Calculated properties

Al6N5P (R3)
functional: TASK
median optical transition energy: 8.954 eV

CsVSe2 (C2/c)
functional: PBEsol+SOC
average DOS within approximately ±0.2 eV of the Fermi level: 0.634 states/eV per atom
highest spin moment of any atom: 0.674 Bohr magnetons
magnitude of the largest atomic orbital magnetic moment: 0.004 Bohr magnetons

1T-hafnium ditelluride, As_Te center, 1-in-18 replacement
functional: LDA+SOC
average DOS within approximately ±0.4 eV of the Fermi level: 0.293 states/eV per atom

K3NiO2 (P4_2/mnm), neutral V_K center (12-fold site), cell size N_atoms = 24
functional: PBE0
calculated highest occupied to lowest unoccupied eigenvalue gap: 2.079 eV
total spin magnetic moment of the cell: 5 Bohr magnetons
highest spin moment of any atom: 1.465 Bohr magnetons

scheelite gadolinium niobate (001) surface, film thickness 8.3 Å
functional: HSEsol
highest spin moment of any atom: 6.937 Bohr magnetons

EuIn2Ir4Ge4 (I-42m), (001) surface, 8.7 Å film
functional: PBEsol
average nearest-neighbor distance ⟨dNN⟩: 2.506 Å
film thickness t from the outermost nuclear positions: 7.929 Å
shortest interatomic distance: 2.356 Å

stannite copper cadmium germanium selenide, Zn_Cu center, 1-in-8 replacement
functional: PBEsol
energy of substitution: -0.17 eV

TiBr2 (titanium dibromide) (C2/m), 2D sheet, layer number N = 1
functional: rVV10
cleavage energy: 0.32 J m-2

ceria (cerium dioxide) (Fm-3m), (311) face, film thickness 9.8 Å
functional: mTASK
conduction band minimum below the vacuum level: 2.54 eV
experiment: CeO2 (Fm-3m): electron affinity = 4 eV (from conduction band minimum versus vacuum)

Ir2Pt (Cmcm)
functional: r2SCAN
cell parameter a: 3.864 Å
b lattice parameter: 11.67 Å
c-axis lattice parameter: 3.872 Å
crystal density: 22.04 g/cm^3
average nearest-neighbor distance ⟨dNN⟩: 2.707 Å
shortest interatomic distance: 2.698 Å

Zr3N (R-3c), neutral B_i center, N-rich case, periodic cell with 32 atoms
functional: r2SCAN+rVV10
E_f: -0.65 eV

La4Zn3Ga (11-20) surface (R-3m), film thickness 10.4 Å
functional: HSE06
remark: doubtful: it includes the strain energy of another functional's geometry
surface energy: 0.79 J m-2

MgCd6Te7 (R3m), V substituting for Cd (site 1 of 6), 1 in 18
functional: BLYP
remark: doubtful: the moment doesn't fit the electron count, so bands are partly filled on this k-mesh
total spin magnetic moment of the cell: 2.871 Bohr magnetons
highest spin moment of any atom: 2.667 Bohr magnetons

Sc3InAl3N7 (Cm)
functional: HSE06
calculated largest spacing between adjacent energy levels near the Fermi level: 2.614 eV
calculated highest occupied to lowest unoccupied eigenvalue gap: 2.614 eV

Mo2C (dimolybdenum carbide) (Pnnm), (010) face, film thickness 5.2 Å
functional: r2SCAN
surface energy: 3.12 J m-2

TiPSe, (001) thin film, thickness: approx. 12 Å, indexing: ordered cell, substitution: S for outermost Se
functional: LDA
vacuum work function: 5.29 eV